DFT results

- Sr(001) on TiC(001) (rock salt structure): r²SCAN+rVV10 ideal work of separation 1.28 J/m2, adhesion energy W_ad (capped at twice the metal's surface energy) 0.84 J/m2, contact angle 0 degrees, interfacial distance 2.58 angstrom
- GaN channel with a Zr0.7Sr0.3O1.24N0.31 dielectric: r²SCAN with hybrid band edges (remark: a learned potential made the glass; this method failed a lab check: barrier for electrons) CBO (Zr0.7Sr0.3O1.24N0.31 relative to GaN) 1.458 eV
- I-4 Ti3Ge(110) on F-43m CdTe(110): r²SCAN+rVV10 (remark: this method failed a lab check: work of separation) ideal work of separation 1.37 J/m2
- hexagonal perovskite Ba5Ta4O15 (0001) deposited on tetragonal TeO2 (101): r²SCAN+rVV10 with HSE06 band edges VBO (Ba5Ta4O15 relative to TeO2) 0.52 eV, CBO (Ba5Ta4O15 relative to TeO2) 0.75 eV
- I4/mcm Ta2Ni(101) on P63mc AlN(10-10): r²SCAN+rVV10 (remark: this method failed a lab check: work of separation) ideal work of separation 2.88 J/m2
- NiAl/O-terminated diamond (110) interface: r²SCAN with HSE06 band edges (remark: this method failed its lab check) Schottky barrier height for electrons 3.70 eV, Schottky barrier height for holes 1.60 eV
- Ni (111)/PdCoO2 (01−12) interface: r²SCAN+rVV10 ideal work of separation 2.56 J/m2, adhesion energy W_ad (capped at twice the metal's surface energy) 2.56 J/m2, contact angle 88 degrees, interfacial distance 1.72 angstrom
- rhombohedral Al4C3 (0001) deposited on zircon-type ZrSiO4 (100): r²SCAN+rVV10 with HSE06 band edges VBO (Al4C3 relative to ZrSiO4) 4.32 eV, CBO (Al4C3 relative to ZrSiO4) -0.02 eV
- junction between GaAsSb (68.75% Sb) and HgCdSe (6.25% Hg), (110) orientation, at the in-plane lattice constant of GaSb: HSE06 + spin-orbit coupling (remark: this method failed a lab check: barrier for electrons) CBO (Hg0.0625Cd0.9375Se relative to GaAs0.3125Sb0.6875) -0.237 eV
- body-centered cubic Ra (110) on top of B3 AlSb (110): r²SCAN+rVV10 (remark: this method failed a lab check: work of separation) ideal work of separation 1.09 J/m2
- TiB/diamond (111) interface: r²SCAN with HSE06 band edges (remark: this method failed its lab check) Schottky barrier height for electrons 3.78 eV, Schottky barrier height for holes 1.52 eV
- hexagonal Ru (10-11) on top of monoclinic YTaO4 (001): r²SCAN+rVV10 with HSE06 band edges (remark: this method failed a lab check: a barrier's change between two metals on one substrate) Schottky barrier height for electrons 1.76 eV, Schottky barrier height for holes 3.87 eV
- crystalline Ti3Ru/HfSiO4 interface, with 7 interfacial O atoms per nm²: DFT (r2SCAN) (remark: a learned potential made the glass) work function Φ of the detached electrode 4.006 eV, unrelaxed interfacial separation energy per unit area 2.259 J/m2
- tetragonal Hf3Ge2 (110) on top of GaSe (0001) [P63/mmc]: r²SCAN+rVV10 (remark: this method failed a lab check: work of separation) ideal work of separation 1.29 J/m2
- cubic InP (110) deposited on tetragonal InGaP2 (100) [zincblende (110)], lattice match 3: r²SCAN+rVV10 with HSE06 band edges (remark: this method missed its lab check) VBO (InP relative to InGaP2) -0.04 eV, CBO (InP relative to InGaP2) -0.44 eV
- TaN (10-10) [P-6m2] on top of Cu3Au-type NbIr3 (100): r²SCAN+rVV10 ideal work of separation 3.49 J/m2, d_min (film–substrate) 2.04 angstrom, junction contact potential 0.43 eV
- Pnma Sr3SiO(010) on Pna21 CdP2(010): r²SCAN+rVV10 ideal work of separation 1.74 J/m2, d_min (film–substrate) 2.19 angstrom, interface dipole (ID) -1.48 eV
- trigonal Ge2Sb2Te5 (0001) on top of trigonal BaMg2Sb2 (0001): r²SCAN+rVV10 ideal work of separation 0.42 J/m2, d_min (film–substrate) 3.04 angstrom, interface dipole (ID) 0.00 eV
- SnSe (100) [Pnma] on top of orthorhombic SrCaSi (001): r²SCAN+rVV10 ideal work of separation 0.98 J/m2, d_min (film–substrate) 2.57 angstrom, interface dipole (ID) 1.30 eV
- Sc5Si3/Ge (110) interface: DFT (r2SCAN) interfacial energy γ -0.59 J/m2
- GaN channel with a Sr0.6Zr0.4O1.02N0.25 dielectric: DFT (r2SCAN) (remark: a learned potential made the glass) gate dielectric density 4.502 g/cm³, electronic dielectric constant of the gate insulator 3.883
- tetragonal ZrH2 (101) on top of rhombohedral GeTe (11-20): r²SCAN+rVV10 (remark: this method failed a lab check: work of separation) ideal work of separation 1.23 J/m2
- F-43m AlSb(110) on P42/m PdS(100): r²SCAN+rVV10 with HSE06 band edges VBO (AlSb relative to PdS) 0.29 eV, CBO (AlSb relative to PdS) 0.96 eV
- NiBi2/ZnO (000-1) interface: DFT (r2SCAN) interfacial energy γ 1.08 J/m2